DFT results

r2SCAN+rVV10 run on hexagonal wurtzite Al0.75Y0.25N(0001) slab between the Si-terminated (111) surfaces of two NiSi2 electrodes shorted together, 8 cation planes thick, ordered alloy with zigzag chains of the rarer cation, fluorite-type NiSi2 strained to fit the film, abrupt single-domain model (remark: not checked against measurements) finished: electrode ε2 (lower principal value, matched to film, tensile +) = -2.2 %, principal strain ε_max of the electrode constrained to the film lattice (negative if compressive) = 1.6 %